Simulation summary

r2SCAN ΔSCF on r2SCAN+rVV10 geometries run on Ir(111) with a quarter monolayer of O adsorbed at fcc hollows in a (2×2) pattern, surface Ir atom (bonded to O and 9 Ir, and to Si of the adsorbate; 1.1 Å below the adsorbate-free surface's top heavy atom; one of 2 alike) beside reacted trisilylamine (split into H4NSi3 (on Ir and O) and 5 × H (on Ir)), at a coverage of 0.98/nm² (remark: its lab check passed, but had no case like this; other products may be lower) finished: Fermi-referenced Ir 4f7/2 XPS binding energy calibrated to a single measured peak = 60.74 eV, E_B(Ir 4f7/2) − E_B(substrate Ir 4f7/2) = -0.07 eV, Ir 4f7/2 CLS in the initial-state approximation, relative to the substrate peak = -0.23 eV, Ir 4f7/2 final-state shift vs. the substrate line = 0.16 eV
r2SCAN + Boltzmann transport with electron-phonon scattering run on rock-salt yttrium antimonide (Fm-3m) (remark: this method missed its lab check on Hall coefficients for a constant mean free path; without dispersion, so weakly bound layers or chains may lie too far apart; may not be converged) finished: ordinary Hall effect (OHE) coefficient at 295 K (weak field, negative for electrons) = 2.29 ×10⁻¹⁰ m³/C, phonon-limited μ_H(295 K) = 9.0 cm²/(V s)
r²SCAN run on N at the Σ11 (332)[1-10] symmetric tilt grain boundary of fcc Cu, lowest-energy site, one solute atom per 1.20 nm² finished: nearest Cu neighbor distance of the N solute = 2.05 Å, q_Bader of the N solute = -1.22 e, Voronoi cell volume of the N solute = 8.1 Å3
HSE run on cassiterite (stannic oxide), point defect Pᵢ (remark: a lower state may be missing; this method missed its lab check) finished: max. stable charge state q = 5 e, lowest value of q among the stable charge states = 0.00 e
scalar-relativistic r2SCAN run on isolated Te⁰–Pt⁰ atom pair, screened-to-unscreened ratio of the internuclear potential, for the lowest state found (remark: not checked against measurements; lacks spin-orbit coupling, which matters here) finished: φ(r = 1.2 Å) = 0.00276, φ(r = 1.3 Å) = 0.00190, φ(r = 1.4 Å) = 0.00127, φ(r = 1.5 Å) = 0.000822, φ(r = 1.6 Å) = 0.000506, φ(r = 1.8 Å) = 0.000123
HSE run on amorphous Al₂O₃ film on amorphous In₃GaZn₂O₈, O atom (bonded to 3 Al at 1.76 to 1.79 Å; 1.4 Å into the amorphous Al2O3 from the interface) in a stack (remark: one small model of the interface) finished: q_IAO(O) in the ground state = -0.91 e
DFT-LDA run on rutile TiO2 with 1 Sc for Ti and 1 interstitial H in 16 formula units, lowest arrangement found, stress-free, space group P1, the ideal rutile cell's axes a ≤ b (remark: the same calculation in r2SCAN+rVV10 missed its lab check; the rutile cell can't hold a distortion that may lower it; functionals disagree on how polar it is; the cell is polar, so this may be a frozen ferroelectric's response; undoped rutile TiO2 comes out much too soft) finished: soft-mode frequency along the a axis = 127 cm-1, soft-mode frequency along the b axis = 127 cm-1, wavenumber of the soft transverse optical phonon polarised along c = 69 cm-1, ratio of the soft-mode dielectric strength to the ionic permittivity along a = 0.11, soft-mode fraction of the ionic dielectric constant along b = 0.30, relative contribution of the soft mode to the lattice dielectric constant along c = 0.21
DD-RSH-CAM run on boron nitride (BN) (F-43m), point defect S_N finished: nearest-neighbour S–B distance, charge state +1 = 1.78 Å, S dopant offset from the lattice site at q = +1 = 0.00 Å
r2SCAN+rVV10//rev-vdW-DF2 run on Al(N(CH₃)₂)3* + TiF₄* → Al(N(CH₃)₂)3F* + TiF₃* on the Al-terminated γ-TiAl(110) surface (remark: this method puts whole depositions too far uphill; the energy of spin polarization is rev-vdW-DF2's; the slab's lower magnetic state isn't used) finished: surface reaction energy ΔE, each adsorbate in its own cell = 0.75 eV
r²SCAN run on amorphous indium-zinc oxide (5:1 In:Zn), O atom (bonded to 3 In and 1 Zn; 3.37 Å from the defect) at an O vacancy (charge +2; the missing O was bonded to 4 In; nearest metals In at 2.1 Å, In at 2.2 Å, In at 2.4 Å, In at 2.8 Å and In at 3.6 Å) (remark: such values missed their lab check; a learned potential made the glass) finished: ¹⁷O C_Q = -2.37 MHz, quadrupolar asymmetry parameter η_Q = 0.58
r²SCAN run on Ni₂Al₃ (P-3m1), point defect Cᵢ, most favorable position, C surrounded by 1 Ni and 4 Al atoms finished: nearest C–Ni separation = 1.83 Å, nearest C–Al separation = 1.95 Å, d(C–nearest ideal Ni site) = 1.60 Å
scalar-relativistic r2SCAN run on an isolated pair of neutral Zn and Ba atoms, lowest electronic state found, spin-unrestricted finished: spin-squared expectation value ⟨S²⟩ at 1.3 Å = 2.02, spin-squared expectation value ⟨S²⟩ at 1.4 Å = 2.02, spin-squared expectation value ⟨S²⟩ at 1.5 Å = 2.02, spin-squared expectation value ⟨S²⟩ at 1.6 Å = 2.02, spin-squared expectation value ⟨S²⟩ at 1.8 Å = 2.02, spin-squared expectation value ⟨S²⟩ at 2 Å = 2.02